{"formula": "activated complex in the gas-phase abstraction reaction of MoCl4 with atomic hydrogen that yields MoCl3 and HCl", "case": "quartet path", "xc": "ωB97X-D3(BJ)", "magnitude of the imaginary frequency [cm-1]": 365, "Mo-H distance (additional bond between the two reactants) [Å]": 1.86, "Mo-H Mayer bond order (additional bond between the two reactants)": 0.44, "total Hirshfeld charge on the first reactant's atoms [e]": -0.06, "net spin population on the first reactant's atoms": 2.77}
{"formula": "polar orthorhombic Hf0.5Zr0.5O2 (space group 29) with cation-site Ba at 3.12% and compensating O vacancies on 1.56% of the O sublattice", "case": "zero stress, one Zr16Hf15BaO63 SQS supercell, coherent switching, oxygen moving across the cation planes, Pbcm pathway", "xc": "DFT (LDA)", "remark": "the same calculation in r2SCAN+rVV10 missed its lab check; real films switch at far lower fields", "intrinsic coercive field from the path's steepest slope (forward) [MV/cm]": 17.3, "intrinsic coercive field from the path's steepest slope (backward) [MV/cm]": 18.5}
{"formula": "a-In–Ga–Zn–O with cation ratio In:Ga:Zn = 1:1:2", "case": "O atom (bonded to 1 In and 2 Ga; 2.27 Å from the defect) at interstitial H (charge +1; as a hydroxyl; nearest metals Ga at 2.4 Å, Zn at 2.6 Å, Zn at 2.8 Å, Ga at 2.8 Å and In at 3.0 Å)", "xc": "LAK on r²SCAN geometries", "remark": "such values missed their lab check; a learned potential made the glass", "quadrupole coupling C_Q of ¹⁷O [MHz]": 4.78}
{"formula": "wurtzite AlN", "xc": "DFT-r2SCAN", "top of the phonon bands (160-site supercell, without LO-TO splitting) [cm-1]": 898}
{"formula": "gas-phase dissociative electron attachment e⁻ + ZrCl2(NMe2)2 → ZrCl(NMe2)2⁻ + Cl", "xc": "ωB97M-V//ωB97X-D3(BJ)", "remark": "not checked against measurements", "thermochemical threshold energy at 0 K [eV]": 4.83}
{"formula": "the gas-phase dissociative ionization e⁻ + SnMe2(OH) → SnMe(OH) + CH3⁺ + 2 e⁻", "xc": "PBE0-D3(BJ)//ωB97X-D3(BJ)", "remark": "not checked against measurements", "thermochemical threshold energy at 0 K [eV]": 11.29}
{"formula": "a-Al2O3/β-Ga2O3(-201)", "case": "Al atom (bonded to 6 O at 1.83 to 2.06 Å; 2.2 Å into the amorphous Al2O3 from the interface) in a stack", "xc": "HSE06 ΔSCF", "remark": "atoms' shifts narrowly missed their lab check; one small model of the interface; the glass has partly ordered; the frozen core made Al's shifts 12% off in test molecules", "core-level Al 2p binding-energy shift (relative to the mean line inside the amorphous Al2O3) [eV]": -0.25}
{"formula": "amorphous Al2O3 with 7.2 OH/nm²", "case": "tetrakis(dimethylamido)hafnium adsorbed on a full inhibitor layer of acetic acid (bound by AcOH + OH* → C2H3O2* + H2O; 5.4 per nm²), A = 1.11 nm² per cell", "xc": "transition-state theory on optB88-vdW//r²SCAN+rVV10", "remark": "not checked against measurements; one patch of a glass that a learned potential made; the reference layer relaxed to a lower form; the slab has a lower form; with estimated vibrations", "log10 of the rate constant of molecular desorption in s⁻¹ (150 °C)": 8.9, "log10 of the rate constant of molecular desorption in s⁻¹ (250 °C)": 11.5}
{"formula": "rock-salt MgO with 1 Be for Mg in 16 formula units", "case": "(001) film clamped to the lattice of TiN, space group Cm, pseudocubic axes a ≤ b", "xc": "DFT (LDA)", "remark": "the same calculation in PBEsol on the r2SCAN+rVV10 structure missed its lab check", "optical permittivity along a": 3.15, "optical permittivity along b": 3.15, "optical permittivity along c": 3.13}
{"formula": "amorphous In-Ga-Zn oxide (In:Ga:Zn = 3:2:1)", "case": "O atom (bonded to 2 In, 1 Ga and 1 Zn; 3.33 Å from the defect) at an O vacancy (charge +2; the missing O was bonded to 2 In and 1 Ga; nearest metals In at 2.2 Å, Ga at 2.3 Å, In at 2.6 Å, In at 3.0 Å and Ga at 3.4 Å)", "xc": "DFT-r2SCAN", "remark": "not checked against measurements; a learned potential made the glass; without the cell's charged background, about 0.2 eV higher per unit of positive charge; with the core hole its sign may differ", "initial-state O 1s binding-energy shift (relative to its element's mean in the defect-free film) [eV]": 0.29, "initial-state O 1s binding-energy shift (relative to the same atom without the defect) [eV]": -0.09}
{"formula": "gaseous SiBr(NMe2)2", "case": "name: bromobis(dimethylamido)silicon", "xc": "binary-encounter-Bethe (BEB) theory on Hartree-Fock orbitals with an ωB97M-V threshold", "remark": "not checked against measurements", "electron-impact ionization rate coefficient (Maxwellian electrons, kT = 2 eV) [m³/s]": 8.7e-16, "electron-impact ionization rate coefficient (Maxwellian electrons, kT = 3 eV) [m³/s]": 5.6e-15, "electron-impact ionization rate coefficient (Maxwellian electrons, kT = 5 eV) [m³/s]": 3.2e-14, "electron-impact ionization rate coefficient (Maxwellian electrons, kT = 10 eV) [m³/s]": 1.6e-13}
{"formula": "gas-phase WBr2 fragmenting into WBr and atomic bromine", "xc": "B2GP-PLYP-D3(BJ)//ωB97X-D3(BJ)", "remark": "not checked against measurements", "bond dissociation energy at 0 K [eV]": 4.00}
{"formula": "CH3Cl on Si-terminated Mo5Si3(110)", "xc": "RPBE//rev-vdW-DF2", "remark": "the same calculation in rev-vdW-DF2 missed its lab check", "adsorption energy (negative if bound) [eV]": 0.29, "formation energy (against CH4(g), HCl(g) and H2(g)) [eV]": 1.23}
{"formula": "NH2/NH-terminated β-Si3N4(0001) (6.0 NH2 nm⁻², 6.0 NH nm⁻²)", "case": "band of the symmetric N-H stretch of hydrogen-bonded NH2 bonded to two Si (one mode per cell) at the reacting site after the step N-MoCl4* + NH3 → N-MoCl3(NH2)* + HCl (earlier: MoCl5 binds at N-H and loses Cl as HCl; one surface proton had also moved), in-plane cell area of 1.5 nm²", "xc": "rev-vdW-DF2", "remark": "not checked against measurements; the product may have lower forms", "infrared intensity (per cell, field normal to the surface) [km/mol]": 210}
{"formula": "polar orthorhombic ZrO2 (space group 29) with cation-site Sr at 3.12% and compensating O vacancies on 1.56% of the O sublattice", "case": "coherent with the (001) plane of the polar phase at +1% biaxial strain, in its own most stable orientation, one SQS supercell (Zr31SrO63)", "xc": "DFT-r2SCAN", "remark": "not checked against measurements", "shortest edge of the pseudocubic cell [Å]": 5.057, "middle edge of the pseudocubic cell [Å]": 5.128, "longest edge of the pseudocubic cell [Å]": 5.350}
{"formula": "a free-standing (-111) film of 5 cation layers cut from monoclinic (P21/c) Hf0.5Zr0.5O2", "case": "Hf and Zr in alternate planes, with 6 H2O taken up on each face per 44 Å² cell", "xc": "r²SCAN+rVV10", "remark": "this method missed its lab check", "surface energy (mean of both faces, relative to the crystal and free H2O at 0 K) [J/m²]": -0.96, "energy change from the bare film (per H2O taken up, negative if favorable) [eV]": -1.093}